DFT results

- C12H12BIN8Pb (P-1, triclinic): r2SCAN+rVV10 mean Bader charge (Pb) 1.27 e, mean Bader charge (B) 2.32 e, mean Bader charge (C) 0.61 e, mean Bader charge (N) -1.44 e, mean Bader charge (H) 0.11 e, mean Bader charge (I) -0.68 e
- C12H7N3OS (Cc, monoclinic): r2SCAN+rVV10 mean Bader charge (C) 0.34 e, mean Bader charge (H) 0.09 e, mean Bader charge (O) -1.22 e, mean Bader charge (N) -1.29 e, mean Bader charge (S) 0.30 e
- As1 Ca1 F1 O4 Zn1 (C2/c, monoclinic): r2SCAN meta-GGA mean Bader charge (Ca) 1.67 e, mean Bader charge (Zn) 1.47 e, mean Bader charge (As) 2.80 e, mean Bader charge (O) -1.29 e, mean Bader charge (F) -0.79 e
- Fe1 Ge1 Ir1 O6 (P-31c, trigonal): r2SCAN+U mean Bader charge (Fe) 1.99 e, mean Bader charge (Ge) 2.52 e, mean Bader charge (Ir) 2.05 e, mean Bader charge (O) -1.09 e
- La5RuPb3 (P63/mcm): r2SCAN meta-GGA mean Bader charge (La) 1.30 e, mean Bader charge (Ru) -1.60 e, mean Bader charge (Pb) -1.63 e
- Ni8 P1 Si2 (Immm, orthorhombic): r2SCAN meta-GGA mean Bader charge (Ni) -0.09 e, mean Bader charge (Si) 0.53 e, mean Bader charge (P) -0.36 e
- TaMnNi (Imma): r2SCAN meta-GGA mean Bader charge (Ta) 0.79 e, mean Bader charge (Mn) -0.02 e, mean Bader charge (Ni) -0.77 e
- Ce1 F2 S2 Y1 (P4mm, tetragonal): r2SCAN meta-GGA mean Bader charge (Ce) 2.04 e, mean Bader charge (Y) 2.19 e, mean Bader charge (S) -1.28 e, mean Bader charge (F) -0.84 e